Computed values

Calculations on one impact of a neutral 25 eV Ar atom on hydroxylated monoclinic HfO2(-111), with 2.3 terminal OH and 2.3 bridging OH per nm², after adding 6.1 HF per nm² (incident along the normal, aimed at a point 0.1 Å from the highest Hf atom, on a line that passes 1.56 Å from H 0.9 Å above the top and 1.62 Å from H 0.8 Å above the top, slab at 0 K) with r²SCAN molecular dynamics (remark: the total energy wasn't well conserved; one trajectory, not a mean) yield a greatest recoil energy of any of the slab's O atoms of 0.94 eV, a greatest recoil energy of any of the slab's Hf atoms of 3.57 eV, a greatest recoil energy of any of the slab's H atoms of 1.19 eV and a greatest recoil energy of any of the slab's F atoms of 13.31 eV.
With r²SCAN molecular dynamics, we obtain for one impact of a neutral 5 eV F atom on amorphous SiO2 with 1.4 free OH groups per nm² (incident along the normal, on a line that passes 0.34 Å from O 0.6 Å below the top and 1.46 Å from Si 1.2 Å below the top, slab at 0 K) (remark: the total energy wasn't well conserved; one trajectory, not a mean; a learned potential made the glass) a greatest recoil energy of any of the slab's O atoms of 3.84 eV, a greatest recoil energy of any of the slab's Si atoms of 1.24 eV and a greatest recoil energy of any of the slab's H atoms of 0.39 eV.